We ran PBEsol on LuCuCoP2 (space group I-4m2) and found that its bulk modulus is 161 GPa. When arsenic on the sulfur site (AsS) (site 3 of 3) in La3AgSnS7 (space group #173) (1 of 28 replaced) is calculated with r²SCAN+D3(BJ), the net spin moment of the cell is 1 μB and the largest spin moment on one atom is 0.359 μB. We ran r²SCAN on the (11-20) surface of BaInTeO6 (space group P312) (10.9 Å film) and found that its mean distance to the nearest neighbour is 2.005 Å, its distance between the film's outermost nuclei is 10.30 Å and its shortest distance between two atoms is 1.821 Å. When a MgGa2SiN4(100) slab (space group #121) (thickness t = 6.8 Å) is calculated with PBEsol+D3(BJ) (remark: doubtful: it includes the strain energy of another functional's geometry), the surface energy is 3.82 J/m². We ran LDA on Ta2AuAl (space group #123) and found that its density of states within about 0.2 eV of the Fermi level is 0.533 states/eV per atom and its mean Fermi velocity is 4.138 10⁵ m/s. When BaCu4Se3 (space group #63) is calculated with HISS, the computed widest gap near the Fermi level is 0.955 eV and the computed gap between filled and empty levels is 0.955 eV. When an AuAg2(100) slab (space group #71) (thickness t = 8.5 Å) is calculated with PBEsol, the surface energy is 1.23 J/m². When SnSiBi2Te6 (space group P31m) is calculated with revPBE0, the computed band gap is 1.51 eV. When a cubic calcium hexafluorozirconate(001) slab (thickness t = 8.5 Å) is calculated with HISS, the ionization potential is 12.24 eV. When an IrZn2Ge(0001) slab (space group #194) (thickness t = 16.4 Å) is calculated with r²SCAN, the density of states within about 0.2 eV of the Fermi level is 0.186 states/eV per atom. We ran r²SCAN on a neutral palladium monovacancy (VPd) in FePd2Ni5 (space group #139) (simulation box of 32 atoms) and found that its mean outward shift of the defect site's first shell of neighbours is -0.053 Å and its largest shift of a host atom is 0.146 Å. When the (100) surface of VCr7 (space group I4/mmm) (4.0 Å film) is calculated with r²SCAN, the computed band gap is 0.00 eV. When a neutral germanium monovacancy (VGe) in Si4C3Ge (space group #26) (32-atom supercell, elemental reference states) is calculated with LDA (remark: doubtful: it includes the strain energy of another functional's geometry), the formation energy is 3.18 eV. When a palladium phosphide sulfide(001) slab (space group #198) (thickness t = 5.8 Å) is calculated with PBEsol+DMFT, the largest lasting moment of a d shell in the paramagnet is 0.039 μB, the largest instantaneous moment of a d shell is 0.886 μB and the mass enhancement of the quasiparticles is 1.031. When Cr substituting for In in chalcopyrite CuInS2 (space group I-42d) (1 in 8) is calculated with PBEsol, the computed gap between filled and empty levels is 0.000 eV. We ran N12-SX on a slab cut parallel to the (110) plane of SrCaSn (thickness of about 11 Å, with substitution of the outermost Ca by Pb) and found that its ionization potential is 3.40 eV.